First-principles data

Compound & Symmetry & System & Functional & Remark & Result \\
\hline
RbSm3F10 & Fm-3m & - & HSE06 & 4f levels left out & computed band gap E$_{g}$ 9.00 eV \\
tetragonal Sr$_{2}$Pt$_{4}$CuAs$_{3}$ & P-4m2 & - & r²SCAN & - & modulus of the copper nuclear quadrupole coupling e²Qq/h 8.92 MHz; highest Cu NQR frequency 4.46 MHz \\
BaVF7 & P21/m & - & r²SCAN & - & K$_{0}$ 44 GPa \\
tetragonal Ag$_{2}$MnGeTe$_{4}$ & I-42m & - & r2SCAN+rVV10 & - & m* of holes parallel to the (001) plane 0.80 mₑ; hole effective mass along the c axis 0.77 mₑ \\
tetragonal CrCoRh$_{6}$ & P4/mmm & - & r²SCAN & - & shortest Co–Rh distance 2.66 Å; shortest Cr–Rh distance 2.66 Å; shortest Rh–Rh distance 2.66 Å \\
monoclinic Bi$_{2}$SbSe$_{4}$ & C2/m & - & r2SCAN+rVV10 & - & C44 7.9 GPa; C55 13.2 GPa; C66 6.3 GPa; C15 -5.2 GPa; C25 -1.8 GPa; C35 -0.2 GPa \\
monoclinic CsKGeSeS$_{2}$ & C2/m & - & r2SCAN+rVV10 & - & cesium 5p occupation number per atom 6.0; band center ε_5p − E$_{VBM}$ of occupied Cs states -7.58 eV; potassium 3p occupation number per atom 6.0; band center ε_3p − E$_{VBM}$ of occupied K states -13.00 eV; germanium 4s occupation number per atom 1.2; band center ε_4s − E$_{VBM}$ of occupied Ge states -9.53 eV \\
Mg5WIr6 & Immm & - & r²SCAN & - & g(E$_{F}$) 0.31 per eV per atom \\
tetragonal ScPt$_{9}$In$_{2}$ & P4/mmm & - & r²SCAN & - & scandium 3d occupation number per atom 1.8; band center ε_3d − E$_{F}$ of occupied Sc states -3.02 eV; platinum 5d occupation number per atom 9.0; band center ε_5d − E$_{F}$ of occupied Pt states -3.21 eV; indium 5s occupation number per atom 1.2; band center ε_5s − E$_{F}$ of occupied In states -6.20 eV \\
monoclinic AgPbBiSe$_{3}$ & P2$_{1}$/m & - & r2SCAN+rVV10 & - & V/N 26.5 Å3/atom \\
tetragonal Sr$_{2}$CoAsN & P4/mmm & - & r²SCAN & - & magnetic moment 0.00 μ_B/atom \\
tetragonal HgSbF$_{6}$ & P4$_{2}$/mcm & - & r²SCAN & - & m*$_{DOS}$ (electrons) 1.3 mₑ; effective conduction band density of states (300 K) 3.9e+19 cm⁻³; energy of the next same-spin conduction band above the lowest conduction band 0.00 eV; effective mass of a hole (m*$_{h}$) 3.8 mₑ; density-of-states mass m$_{d}$* for holes 4.0 mₑ; effective density of states in the valence band at 300 K 2e+20 cm⁻³ \\
Rb3LiPu2O9 & P-3m1 & - & r2SCAN+U & - & max. atomic-sphere spin moment m$_{s}$ 1.32 μ_B \\
trigonal Ca$_{2}$Pd$_{6}$Ge & P-3m1 & - & r²SCAN & - & modulus of the palladium nuclear quadrupole coupling e²Qq/h 136 MHz; highest Pd NQR frequency 40.0 MHz; electric field gradient V$_{zz}$ at Ge -8.15 ×10²¹ V/m²; (V$_{xx}$ − V$_{yy}$)/V$_{zz}$ at the Ge site 0.00; modulus of the germanium nuclear quadrupole coupling e²Qq/h 38.6 MHz; highest Ge NQR frequency 6.44 MHz \\
GdS2Br2 & P-1 & - & r2SCAN+rVV10 & - & magnetic moment 0.00 μ_B/atom \\
tetragonal UFr$_2$S$_4$ & I4/mmm & - & r2SCAN+rVV10 & - & electron effective mass in the ab plane 1.6 mₑ \\
L-antimony(III) oxyfluoride & - & - & r2SCAN+rVV10 & - & fluorine 2p occupation number per atom 5.6; band center ε_2p − E$_{VBM}$ of occupied F states -4.47 eV \\
NiPd3Sn2 & Ibam & - & HSE06 & - & computed band gap E$_{g}$ 0.00 eV \\
Sr6Rh5O15 & R32 & - & r²SCAN & - & m* of holes parallel to the (001) plane 9.8 mₑ; hole effective mass along the c axis 4.5 mₑ \\
monoclinic Na$_{2}$CaNpSe$_{4}$ & P2/m & - & r2SCAN+rVV10 & - & neptunium 6d occupation number per atom 2.3; neptunium 5f occupation number per atom 3.9; band center ε_5f − E$_{VBM}$ of occupied Np states -0.78 eV; selenium 4p occupation number per atom 4.9; band center ε_4p − E$_{VBM}$ of occupied Se states -1.63 eV \\
NbI5 & P-1 & - & r2SCAN shifted to the HSE06 gap with spin–orbit coupling & - & computed onset energy in excess of the band gap E$_{g}$ 0.12 eV; direct absorption edge (α = 10 μm⁻¹) 1.39 eV; 589 nm absorption coefficient due to k-conserving transitions 39 per μm; ideal solar cell efficiency for a 0.5 μm thick absorber with direct absorption only 28.3 % \\
orthorhombic SrAgPuS$_{3}$ & Cmcm & - & r2SCAN shifted to the HSE06 gap & - & refractive index extrapolated to infinite wavelength 2.40; high-frequency relative permittivity 5.74; real part of the complex refractive index at 589 nm 2.59; optical birefringence (λ → ∞) 0.157; optical birefringence at 589 nm 0.289; direct absorption edge (α = 1 μm⁻¹) 2.25 eV \\
hexagonal Fe$_{2}$HfSb & P6$_{3}$/mmc & recoil-free γ-ray resonance absorption by antimony-121 & r²SCAN & - & isomeric shift of Sb referred to InSb 2.90 mm/s; Sb quadrupole interaction eQV_zz -2.52 mm/s; electric field gradient V$_{zz}$ at Sb 5.76 ×10²¹ V/m²; (V$_{xx}$ − V$_{yy}$)/V$_{zz}$ at the Sb site 0.17 \\
orthorhombic Ni$_{5}$GaAl$_{2}$ & Cmmm & - & r²SCAN & - & imaginary part of the interband dielectric function at 0.5 eV 29; imaginary part of the interband dielectric function at 0.75 eV 57; imaginary part of the interband dielectric function at 1 eV 46; imaginary part of the interband dielectric function at 1.25 eV 44; imaginary part of the interband dielectric function at 1.5 eV 34; imaginary part of the interband dielectric function at 2 eV 17 \\
KAlTi2O6 & C2/c & - & r²SCAN & - & ΔH$_{f}$ -3.11 eV atom⁻¹ \\
monoclinic Na$_{2}$Ca$_{3}$HfO$_{6}$ & C2/m & - & r²SCAN & - & computed band gap E$_{g}$ 4.57 eV \\
triclinic C$_{12}$H$_{9}$BrCl$_{3}$NO & P-1 & - & r2SCAN+rVV10 & - & ΔH$_{f}$ -0.14 eV atom⁻¹ \\
C4H4Br2CuN8O6 & P21/c & - & r2SCAN+rVV10 & - & average Cu Bader charge 1.24 e; average C Bader charge 1.09 e; average O Bader charge -0.95 e; average N Bader charge -0.62 e; average H Bader charge 0.23 e; average Br Bader charge 2.11 e \\
tetragonal Hf$_{2}$CrAl & P4/mmm & - & r²SCAN & - & imaginary part of the interband dielectric function at 3 eV 27; imaginary part of the interband dielectric function at 5 eV 9.5 \\
tetragonal MnFeNi$_{6}$ & P4/mmm & - & r²SCAN & - & computed band gap E$_{g}$ 0.00 eV \\
Y4CTe3 & Cmmm & - & r2SCAN+rVV10 & - & reflectance at 450 nm 26 %; reflectance at 550 nm 28 %; reflectance at 633 nm 33 %; reflectance at 650 nm 33 % \\
monoclinic Ba$_{2}$CuZn$_{2}$ & C2/m & - & r²SCAN & - & barium 5p occupation number per atom 6.0; band center ε_5p − E$_{F}$ of occupied Ba states -14.15 eV; copper 3d occupation number per atom 9.9; band center ε_3d − E$_{F}$ of occupied Cu states -2.96 eV; zinc 3d occupation number per atom 10; band center ε_3d − E$_{F}$ of occupied Zn states -7.42 eV \\